r2SCAN gives CuGeO$_{3}$ in P2$_{1}$/c (at T = 600 K) a median mean free path of heat carriers of 19 nm, a thermal-conductivity-weighted median phonon group velocity of 3.0 km s⁻¹ and a median phonon lifetime (heat-carrying modes) of 5.8 ps. r2SCAN+rVV10 gives La2MgS4 in Pnma (at 300 K) a median mean free path of heat carriers of 46 nm, a thermal-conductivity-weighted median phonon group velocity of 2.0 km s⁻¹ and a median phonon lifetime (heat-carrying modes) of 21 ps.